DFT results

According to PBEsol, polar orthorhombic (Pca21) Hf0.75Zr0.25O2 with Ti on 6.25% of the cation sites (stress-free, one quasi-random Hf23Zr7Ti2O64 cell) (remark: not checked against measurements) has a mean electronic dielectric constant of 5.38.
According to r²SCAN+rVV10, monoclinic Hf0.75Zr0.25O2, space group P21/c, doped with gadolinium (12.5% of cation sites) and containing 3.12% compensating oxygen vacancies (stress-free, one quasi-random Hf21Zr7Gd4O62 cell) (remark: not checked against measurements) has a mean electronic dielectric constant of 4.55.
According to LDA, P42/nmc tetragonal Hf0.25Zr0.75O2, Ba on 3.12% of cation sites, compensating O vacancies on 1.56% of O sites (stress-free, one quasi-random Zr24Hf7BaO63 cell) (remark: not checked against measurements; the tetragonal cell is distorted, and is tetragonal only on average) has a mean electronic dielectric constant of 5.46.
At the r²SCAN+rVV10 level, 6.25 cat% Al-doped polar orthorhombic ZrO2 (Pca21) with charge-compensating vacancies on 1.56% of the oxygen sites and dopants sequentially filling neighboring cation layers perpendicular to the c axis (stress-free, Zr30Al2O63 cell) (remark: not checked against measurements) shows a mean electronic dielectric constant of 4.93.
According to PBEsol, the polar orthorhombic Pca21 phase of ZrO2 codoped with nitrogen on 1.56% and hydrogen on 1.56% of the anion sites (stress-free, Zr32O62NH cell) (remark: not checked against measurements) has a mean electronic dielectric constant of 5.60.
At the HSE06 level, monoclinic (P21/c) Hf0.5Zr0.5O2 with Gd on 6.25% of the cation sites, Ti on 3.12% of the cation sites and compensating vacancies on 1.56% of the O sites (stress-free, one quasi-random Zr15Hf14Gd2TiO63 cell) (remark: not checked against measurements) shows a mean electronic dielectric constant of 4.36.
At the r²SCAN+rVV10 level, m-Hf0.5Zr0.5O2 (space group P21/c) with substitutional Gd at 12.5% of cation sites and F at 6.25% of anion sites (stress-free, one quasi-random Hf14Zr14Gd4O60F4 cell) (remark: not checked against measurements) shows a mean electronic dielectric constant of 4.53.
At the r2SCAN level, yttrium and vanadium co-doped tetragonal-phase HfO2 (P42/nmc), at 3.12% and 3.12% of cation sites, respectively (stress-free, one quasi-random Hf30YVO64 cell) (remark: not checked against measurements; the tetragonal cell is distorted, and is tetragonal only on average; the cell is held, and may deform if free) shows a mean electronic dielectric constant of 4.74.
At the r2SCAN level, Pca2₁ ZrO2 with Si on 3.12% and Ti on 3.12% of the cation sites (stress-free, one quasi-random Zr30SiTiO64 cell) (remark: not checked against measurements; the polar phase is strongly distorted) shows a mean electronic dielectric constant of 5.00.
At the r²SCAN+rVV10 level, Pca2₁ ZrO2 with La on 12.5% and W on 6.25% of the cation sites (stress-free, one quasi-random Zr26La4W2O64 cell) (remark: not checked against measurements) shows a mean electronic dielectric constant of 5.06.
At the r2SCAN level, m-Hf0.5Zr0.5O2 (space group P21/c) with substitutional Al at 6.25% of cation sites and F at 3.12% of anion sites (stress-free, one quasi-random Hf15Zr15Al2O62F2 cell) (remark: not checked against measurements) shows a mean electronic dielectric constant of 4.55.
At the LDA level, tetragonal (P42/nmc) Hf0.75Zr0.25O2 doped with 3.12 at.% Ge (cation basis) (stress-free, one quasi-random Hf23Zr8GeO64 cell) (remark: not checked against measurements) shows a mean electronic dielectric constant of 5.29.